Within r2SCAN, Sc4Au2O (space group I4/mmm) is found to have a shear modulus of 23.0 GPa, a Young's modulus of 64.5 GPa, a Poisson ratio of 0.40, a density of 7.56 g/cm³, a hydrostatic bulk modulus of 110 GPa and a universal anisotropy index of 3.3.
Within r2SCAN, RhPdSi (space group F-43m) is found to have a shear modulus of 67.7 GPa, a Young's modulus of 183 GPa, a Poisson ratio of 0.35, a density of 8.92 g/cm³, a hydrostatic bulk modulus of 203 GPa and a universal anisotropy index of 1.4.
Sc2ZnGa2 (space group P4/mbm) was studied in r2SCAN, where its shear modulus equals 59.4 GPa, its Young's modulus equals 145 GPa, its Poisson ratio equals 0.22, its density equals 5.35 g/cm³, its hydrostatic bulk modulus equals 87.3 GPa and its universal anisotropy index equals 0.33.
RbVOF3 (space group Pbam) was studied in r2SCAN+U, where its shear modulus equals 20.7 GPa, its Young's modulus equals 52.3 GPa, its Poisson ratio equals 0.26, its density equals 3.59 g/cm³, its hydrostatic bulk modulus equals 32.9 GPa and its universal anisotropy index equals 1.2.
Within r2SCAN, La2Pd6Ga (space group P-3m1) is found to have a shear modulus of 37.2 GPa, a Young's modulus of 101 GPa, a Poisson ratio of 0.36, a density of 9.56 g/cm³, a hydrostatic bulk modulus of 116 GPa and a universal anisotropy index of 0.70.
Within r2SCAN, Tb2Fe12P7 (space group Pm) is found to have a shear modulus of 79.7 GPa, a Young's modulus of 197 GPa, a Poisson ratio of 0.24, a density of 7.41 g/cm³, a hydrostatic bulk modulus of 124 GPa and a universal anisotropy index of 0.19.
La3Co4Si4 (space group I-43m) was studied in r2SCAN, where its shear modulus equals 64.5 GPa, its Young's modulus equals 161 GPa, its Poisson ratio equals 0.24, its density equals 6.50 g/cm³, its hydrostatic bulk modulus equals 104 GPa and its universal anisotropy index equals 0.09.
Within r2SCAN, Sc3AlSi2 (space group Immm) is found to have a shear modulus of 68.4 GPa, a Young's modulus of 166 GPa, a Poisson ratio of 0.21, a density of 3.22 g/cm³, a hydrostatic bulk modulus of 96.8 GPa and a universal anisotropy index of 0.55.
Within r2SCAN, SrFePdAl5 (space group Imm2) is found to have a shear modulus of 48.2 GPa, a Young's modulus of 119 GPa, a Poisson ratio of 0.23, a density of 4.29 g/cm³, a hydrostatic bulk modulus of 73.2 GPa and a universal anisotropy index of 0.11.
Within r2SCAN+rVV10, HfSnBi (space group P4/nmm) is found to have a shear modulus of 55.5 GPa, a Young's modulus of 139 GPa, a Poisson ratio of 0.25, a density of 11.5 g/cm³, a hydrostatic bulk modulus of 92.3 GPa and a universal anisotropy index of 0.44.
Within r2SCAN, ScNi6As4 (space group P-6m2) is found to have a shear modulus of 52.7 GPa, a Young's modulus of 143 GPa, a Poisson ratio of 0.35, a density of 7.91 g/cm³, a hydrostatic bulk modulus of 160 GPa and a universal anisotropy index of 0.04.
Ba5Sb2OS (space group P4/mmm) was studied in r2SCAN+rVV10, where its shear modulus equals 23.0 GPa, its Young's modulus equals 57.7 GPa, its Poisson ratio equals 0.25, its density equals 5.00 g/cm³, its hydrostatic bulk modulus equals 39.2 GPa and its universal anisotropy index equals 0.11.